DFT results

Calculations on RbCrSe₂ (R3m, #160) with r2SCAN meta-GGA yield a mean electron effective mass of 0.52 m_e.

Calculations on C₉H₁₁AlO₂Se (P1̄, #2) with r2SCAN+rVV10 yield a mean electron effective mass of 3.10 m_e.